[LAK on r2SCAN geometries] amorphous Ga-Zn-O with Ga:Zn = 1:1, Ga atom (neighbours O at 1.82, 1.82, 1.85 and 1.88 Å; nearest metal Zn at 2.88 Å; 4.63 Å from the defect) at an O vacancy holding one H (charge 0; as H on metal; the missing O was bonded to 1 Ga and 2 Zn; nearest metals Ga at 1.7 Å, Zn at 2.0 Å, Zn at 2.1 Å, Ga at 2.9 Å and Zn at 3.3 Å) (remark: not checked against measurements; a learned potential made the glass; it may ionize in a larger cell; the isotropic part lacks core polarization; this form is never the stable one in HSE06): ⁶⁹Ga isotropic HFC constant = 99.0 MHz, ⁶⁹Ga hyperfine tensor eigenvalue closest to zero = 96.0 MHz, ⁶⁹Ga HFC tensor principal value of intermediate magnitude = 96.0 MHz, largest-magnitude principal value of the ⁶⁹Ga hyperfine tensor = 106 MHz
[HSE] Mg on Ga's site with added H near the interface of pseudomorphic Al0.25Ga0.75N on GaN(0001), 3.7 Å into the GaN from interface 1, the Ga face, (0001), of GaN against Al0.25Ga0.75N (remark: one site in one model; not checked against measurements): energy required to remove the H atom to a free neutral atom at fixed defect charge 0 = 3.85 eV, H binding energy Eb (free-atom reference, EF at the GaN VBM, positive = bound) = 3.85 eV, H removal energy referenced to the free atom at EF = (Ec + Ev)/2 of GaN (positive if bound) = 2.32 eV, binding energy with respect to free atomic hydrogen for a Fermi level at the GaN conduction-band edge (positive means favourable) = 0.72 eV
[optB86b-vdW on r2SCAN geometries] titanium disilicide (TiSi2) in Fddd, no. 70, Ir impurity, element-rich limits at μi = μi(pure element) or where a vacancy formation energy reaches zero, other compounds neglected (remark: the same calculation in r2SCAN missed its lab check; this route is in doubt): Q (V_Ti mechanism, equilibrium, Ti-rich, from the most stable site) = 8.10 eV, equilibrium activation energy for diffusion by the Si vacancy mechanism, relative to its most stable site (Ti-rich limit) = 1.83 eV, equilibrium activation energy for diffusion by the Ti vacancy mechanism, relative to its most stable site (Si-rich limit) = 5.80 eV, Q (V_Si mechanism, equilibrium, Si-rich, from the most stable site) = 4.49 eV
[r²SCAN] IrSi in Pnma, MnP-type structure, axes b < a < c, in tension along [100], other stresses relaxed (remark: this method missed its lab check): ideal strength in tension (first peak of the true stress vs. strain curve) = 18.1 GPa, σ_ideal/E = 0.047